{"compound": "α-Al2O3", "space_group": "R-3c", "system": "La on Al's site next to interstitial H, in its lowest form at each charge", "method": "HSE06", "remark": "not checked against measurements", "lowest principal value of the elastic dipole (positive if it expands the crystal) (charge +1, Fermi level at the valence band top) [eV]": 29.1, "middle principal value of the elastic dipole (positive if it expands the crystal) (charge +1, Fermi level at the valence band top) [eV]": 34.4, "highest principal value of the elastic dipole (positive if it expands the crystal) (charge +1, Fermi level at the valence band top) [eV]": 37.9}
{"compound": "wurtzite GaN", "space_group": "P63mc", "system": "F on N's site next to Mn on Ga's site, in its lowest form at each charge", "method": "DD-r2SCAN", "remark": "not checked against measurements", "lowest principal value of the elastic dipole (positive if it expands the crystal) (charge -1, Fermi level at the valence band top) [eV]": 4.1, "middle principal value of the elastic dipole (positive if it expands the crystal) (charge -1, Fermi level at the valence band top) [eV]": 8.8, "highest principal value of the elastic dipole (positive if it expands the crystal) (charge -1, Fermi level at the valence band top) [eV]": 19.2}
{"compound": "4H-carborundum", "system": "As_Si–P_Si center, ground-state configuration in each charge state", "method": "HSE06", "remark": "the pair may not be bound; not checked against measurements", "lowest principal value of the elastic dipole (positive if it expands the crystal) (charge +2, Fermi level at the valence band top) [eV]": -6.3, "middle principal value of the elastic dipole (positive if it expands the crystal) (charge +2, Fermi level at the valence band top) [eV]": 1.8, "highest principal value of the elastic dipole (positive if it expands the crystal) (charge +2, Fermi level at the valence band top) [eV]": 2.1}
{"compound": "β-Ga2O3", "space_group": "C2/m", "system": "Fe on Ga's site next to Li on Ga's site, in its lowest form at each charge", "method": "HSE06", "remark": "the supercell may bias an open shell's anisotropy; not checked against measurements", "lowest principal value of the elastic dipole (positive if it expands the crystal) (charge -1, Fermi level at the valence band top) [eV]": -2.8, "middle principal value of the elastic dipole (positive if it expands the crystal) (charge -1, Fermi level at the valence band top) [eV]": 0.8, "highest principal value of the elastic dipole (positive if it expands the crystal) (charge -1, Fermi level at the valence band top) [eV]": 2.4}
{"compound": "monoclinic hafnium dioxide", "space_group": "#14", "system": "Ca_Hf–Ta_Hf center, ground-state configuration in each charge state", "method": "DD-r2SCAN", "remark": "not checked against measurements", "lowest principal value of the elastic dipole (positive if it expands the crystal) (charge -1, Fermi level at the valence band top) [eV]": 2.5, "middle principal value of the elastic dipole (positive if it expands the crystal) (charge -1, Fermi level at the valence band top) [eV]": 4.3, "highest principal value of the elastic dipole (positive if it expands the crystal) (charge -1, Fermi level at the valence band top) [eV]": 9.9}
{"compound": "gallium(III) arsenide (GaAs)", "system": "Ga_As–O_As center, ground-state configuration in each charge state", "method": "DD-r2SCAN", "lowest principal value of the elastic dipole (positive if it expands the crystal) (charge 0) [eV]": -11.3, "middle principal value of the elastic dipole (positive if it expands the crystal) (charge 0) [eV]": -7.8, "highest principal value of the elastic dipole (positive if it expands the crystal) (charge 0) [eV]": 5.5}
{"compound": "alpha-quartz silicon dioxide", "space_group": "#154", "system": "Sn_Si–Li_i center, ground-state configuration in each charge state", "method": "r2SCAN", "remark": "the supercell may bias an open shell's anisotropy; not checked against measurements", "lowest principal value of the elastic dipole (positive if it expands the crystal) (charge 0) [eV]": 3.2, "middle principal value of the elastic dipole (positive if it expands the crystal) (charge 0) [eV]": 8.6, "highest principal value of the elastic dipole (positive if it expands the crystal) (charge 0) [eV]": 11.5}